Simulation summary

Calculations on the Re(0001)–1L PtS2 interface with r²SCAN+rVV10 with HSE06 band edges (remark: this method failed a lab check: a barrier's change between two contacts, against spectra) yield an electron barrier of 1.249 eV and a hole barrier of 1.401 eV.